Computed values

compound  space group  case  functional  remark  result
Co(acac)3 adsorbed on Si-terminated CoSi2(111) precovered with 2.0 acac per nm²  -  1.49 nm² cell, acac: acetylacetonate  r2SCAN+rVV10//rev-vdW-DF2  the same calculation in rev-vdW-DF2 missed its lab check on clean surfaces; it binds differently on the clean surface  change in adsorption energy from the clean surface (positive if weaker) 0.27 eV
gas-phase conversion of RhCl(PF3)2 to Rh(OOH)(PF3)2 via protonolysis by H2O2 with release of HCl  -  -  r2SCAN-D4//ωB97X-D3(BJ)  the same calculation in ωB97M-V missed its lab check on transition metals' reaction enthalpies  reaction enthalpy at 298 K 9.3 kJ/mol
wurtzite aluminum nitride  P6$_3$mc, no. 186  complex formed by a Mg-on-Al substitution and an Al-site vacancy (MgAl–VAl), total magnetic moment 2 μB for q = 0 and 3 μB for q = -1  HSE06  the spin is unsure; may be a broken-symmetry spin state  transition level above valence band (0/-1) 1.52 eV; transition level below conduction band (0/-1) 4.07 eV
α-Al$_2$O$_3$(1$\bar{1}$02) (initially bare) after replacement of 6.6 O/nm² with 2 Br per O  -  reaction O(surface) + Br2(g) → 2 Br(surface) + 1/2 O2(g), cell area 1.22 nm²  rev-vdW-DF2//r2SCAN+rVV10  not checked against measurements; a rebuilt layer, which a real surface needn't reach  mean reaction energy (from zero up to this coverage) 1.15 eV
CH$_4$ adsorbed on GaAs(110) with one OH on each top Ga and one H on each top As  -  intact molecule, surface coverage 0.74 nm^-2  r2SCAN+rVV10  not checked against measurements; the surface is metastable, as it has a lower form  adsorption energy (negative if bound) -0.15 eV
β-phase Ga$_2$O$_3$ (010) facet with a hydroxyl layer of 5.8 terminally bound and 5.8 bridge-bonded OH per nm²  -  O atom (in C4H10GaO3; bonded to H and O; donating an H bond to O) of the adsorbed product of the step O-GaEt2* + O3 → O-GaEt(CH2CH2-OOOH)* (earlier: GaEt3 binds at O-H and loses Et as C2H6), coverage = 0.73/nm2  r2SCAN on r2SCAN+rVV10 geometries  the product may have lower forms; less sure, as electrons probably drifted into a level that the hole pulls down  Bader charge of O (with the core hole, counting its charge) -0.38 e; adsorbate's gain of Bader electrons with the core hole (which overstates the charge transfer) 0.18
AlSb (F-43m) with Si replacing 1.56% of the Al atoms (2.7×10²⁰ cm⁻³)  -  periodic impurity array (q = 0), undoped r2SCAN+rVV10 latt. params., w/o SOC  r²SCAN  not checked against measurements  theoretical mean energy of the impurity band in the gap (above the valence band edge) 1.39 eV; theoretical bottom of the impurity band in the gap (above the valence band edge) 1.10 eV; theoretical top of the impurity band in the gap (above the valence band edge) 1.48 eV; filling of the impurity band in the gap 49 %; share on Si of the impurity band in the gap 18 %; share on Si's neighbors of the impurity band in the gap 40 %
ZrB$_2$ (zirconium diboride)  P6/mmm, no. 191  Os-on-B substitution (OsB)  RPBE on r2SCAN geometries  not checked against measurements; may not be converged with the cell's size  solution energy (against bulk Os and bulk B) 6.26 eV